First-principles data

## tetragonal Zn2PtAg [P4/mmm]
DFT-PBEsol results
bulk modulus: 144 GPa

## monoclinic PoSe2 [C2/m]
PET-MAD-S 1.6+D3(BJ) (machine-learned potential) results
bulk modulus: 26 GPa

## rhombohedral SiSbSe3 [R-3]
rVV10 results
bulk modulus: 30 GPa

## trigonal LaYCu2Si2 [P-3m1]
DFT-PBEsol results
bulk modulus: 97 GPa

## orthorhombic CdSiPSb [I212121]
MACE-MPA-0 (machine-learned potential) results
bulk modulus: 55 GPa

## trigonal PdB [P-3m1]
DFT-r2SCAN results
bulk modulus: 187 GPa

## BaAgI2Br [C2]
PET-OMat-S (machine-learned potential) results
bulk modulus: 15 GPa

## Y3Au2Zn [P4/mmm]
PET-MAD-S 1.6 (machine-learned potential) results
bulk modulus: 76 GPa

## tetragonal Cd5OS4 [I-4m2]
SevenNet-l3i5 (machine-learned potential) results
bulk modulus: 59 GPa

## trigonal Ba2CaTe3 [P-3m1]
DFT (LDA) results
bulk modulus: 38 GPa

## monoclinic Cd6Te5Se [Cm]
bond-order (force field) results
bulk modulus: 39 GPa

## hexagonal BaCu2 [P6/mmm]
PET-OMat-S (machine-learned potential) results
bulk modulus: 42 GPa

## orthorhombic Ga2AlAs3 [C2221]
DFT (LDA) results
bulk modulus: 74 GPa

## monoclinic Co2NiIn3 [C2/m]
PET-OMat-S (machine-learned potential) results
bulk modulus: 100 GPa

## tetragonal Na2Ba2BiSb [P-4m2]
DFT-PBEsol results
bulk modulus: 23 GPa

## rhombohedral LiAuH2 [R-3m]
PET-MAD-S 1.6 (machine-learned potential) results
bulk modulus: 37 GPa